Computed values

Fe6ZrGe4 [#166], (0001) facet, 13.1-Å-thick slab
functional: SOGGA
remark: not the ground state
total magnetic moment per atom: 1.3 μB/atom

Ni3PdCu8Si4 [#71]
functional: DFT-PBEsol
E_form: -0.2 eV/atom

K2B2ZrO6 [R-3m], Ca substituting for K, 1 in 8
functional: DFT-r2SCAN
substitutional energy: 0.6 eV

cubic SnO2 [#205]
functional: DFT-r2SCAN
a-axis length: 5.101 Å

TiNb2C2 [#15], (1 1 0) facet, 4.4-Å-thick slab
functional: DFT-HSE06
calculated energy band gap: 0.0 eV

rhombohedral LaAlO3 [R-3c]
functional: DD-RSH-CAM+SOC
calculated largest gap near E_F: 6.492 eV
calculated energy separation between the highest filled and lowest empty states: 6.492 eV
measured: band gap 5.6 eV (perovskite)

Ti5GeSi2 [Ama2], neutral Si interstitial, 32-atom cell, from the pure elements
functional: DFT-HSE06
remark: doubtful: it includes the strain energy of another functional's geometry
energy of formation: -0.2 eV

MgScZnIn [#216], (1 1 0) facet, 12.0-Å-thick slab
functional: DFT-HSE06
remark: doubtful
density of states within about 0.2 eV of the Fermi energy: 0.372 states/eV per atom

TiW [#146]
functional: vdW-DF3-opt2
remark: doubtful: the average over energy may be far from the value at the Fermi level itself, and can even change the other way
density of states within about 0.4 eV of the Fermi energy: 1.091 states/eV per atom

HfTi2C [#65], (1 0 0) facet, 6.9-Å-thick slab
functional: DFT (LDA)
density of states within about 0.2 eV of the Fermi energy: 1.147 states/eV per atom

CaCo2BP [#107], (1 0 0) facet, 7.2-Å-thick slab
functional: DFT-HSE06
remark: doubtful: it includes the strain energy of another functional's geometry
E_surf: 2.0 J/m²

Zr2AuGe2 [P4/mbm], (100) surface, 13.6 Å film
functional: r2SCAN+SOC
E_vac − E_F: 3.5 eV

Sr8Sb5Te [#82], neutral Sb vacancy defect (site 2 of 2), 28-site supercell
functional: DFT-r2SCAN
average nearest-neighbor outward relaxation at the defect site: 0.142 Å
largest atomic shift in the host crystal: 0.228 Å

PtGaGe [#216], (1 1 0) facet, 8.4-Å-thick slab
functional: r2SCAN+SOC
remark: doubtful
density of states within about 0.2 eV of the Fermi energy: 0.516 states/eV per atom

RuNiCu8Al2 [P3m1]
functional: DFT-r2SCAN
density of states within about 0.4 eV of the Fermi energy: 0.512 states/eV per atom

Sn3GeO8 [#21]
functional: DFT-r2SCAN
a-axis length: 5.549 Å
unit-cell edge length b: 9.909 Å
cell parameter along the c axis: 5.562 Å

Rb3RhCl5F [#8]
functional: DFT-r2SCAN
E_form: -1.9 eV/atom

Rb4SiO4 [#2]
functional: MACE-MPA-0 (machine-learned potential)
mean atomic volume: 21 Å^3/atom

MoNi8 [#139], (1 0 0) facet, 14.9-Å-thick slab
functional: DFT-PBEsol
remark: doubtful: the cells may be in different spin or electronic states, so their differences needn't come from the stated change
E_surf: 2.8 J/m²

La3Rh2NiSn3 [P-62m], (10-10) surface, 19.4 Å film
functional: DFT (LDA)
E_vac − E_F: 2.9 eV

Sc3Sn [#221]
functional: DFT-r2SCAN
density of states within about 0.2 eV of the Fermi energy: 1.964 states/eV per atom
mean carrier speed at the Fermi energy: 2.045 10⁵ m/s

TiRuIrSn [#119]
functional: DFT-HSE06
density of states within about 0.4 eV of the Fermi energy: 0.246 states/eV per atom

Sr2Cu3O5 [#65], N substitutional on O (site 2 of 3), substitution level 1/20
functional: vdW-DF3-opt1
density of states within about 0.4 eV of the Fermi energy: 0.316 states/eV per atom

Ti2Mo2Rh [#139], (1 1 0) facet, 6.6-Å-thick slab
functional: DFT-HSE06
remark: doubtful: it includes the strain energy of another functional's geometry
E_surf: 2.8 J/m²

LaTa3O9 [#62], neutral Ta-on-La antisite defect, 52-site supercell
functional: DFT-PBEsol
remark: doubtful: the moment doesn't fit the electron count, so bands are partly filled on this k-mesh
net μ_spin per cell: 1.051 μ_B
largest on-site spin moment: 0.457 μ_B

TiSn3S3Se5 [#6], ultrathin sheet, 2 monolayers
functional: rVV10
remark: doubtful: the gap is so narrow that the bands may be inverted
hole eff. mass (directional harmonic avg.): 0.365 mₑ

InP, (1 1 0) facet, 6.2-Å-thick slab
functional: HSE12s
calculated smallest direct gap: 1.662 eV
measured: bulk InP (zincblende, F-43m): band gap 1.34 eV (300 K, direct)

TaAu2Cu, slab cut parallel to the (110) plane, approximately 8 Å thick, with Pd on the outermost Au sites
functional: DFT-PBEsol
remark: doubtful
density of states within about 0.2 eV of the Fermi energy: 0.748 states/eV per atom

GeCu2O4 [#15], Ag substitutional on Cu, substitution level 1/8
functional: r2SCAN+rVV10
net μ_spin per cell: 2 μ_B
largest on-site spin moment: 0.688 μ_B

TiRuP [#189], (10-10) facet, 21.5-Å-thick slab
functional: r2SCAN+SOC
remark: doubtful: it includes the strain energy of another functional's geometry
E_surf: 2.5 J/m²

Pd2Ag5 [C2/m]
functional: DFT-r2SCAN
mean bond length at the Ag site for 12-fold coordination: 2.861 Å

δ-Pd2Al3, Li substitutional on Al (11-fold site), substitution level 1/18
functional: DFT-r2SCAN
a-axis length: 4.208 Å
cell parameter along the c axis: 5.185 Å
average of the 11 shortest interatomic distances from the doping site: 2.800 Å
relative variation of the volume per atom: 0.086 %